Mo<sub>3</sub>Si [Pm-3n], oxygen atoms inserted at random interstitial positions, N<sub>defects</sub>/N<sub>sites</sub> = 12.0/100
functional: GGA-PBEsol
remark: the interstitials may not be on their most stable site
shortest distance from O to the nearest O: 2.32 Å
shortest distance from O to the nearest Si: 1.68 Å
shortest distance from O to the nearest Mo: 1.99 Å
shortest distance from Si to the nearest Si: 3.67 Å
shortest distance from Si to the nearest Mo: 2.46 Å
shortest distance from Mo to the nearest Mo: 2.27 Å